First-principles data

## CuAlCl4 (I-4), wavelength: 1550
crystal optics for second-harmonic generation (r2SCAN+rVV10's bands, shifted to HSE06's gap) results
birefringence (λ = 1550 nm): 0.033
short-wavelength phase-matching limit of the SHG output: 420 nm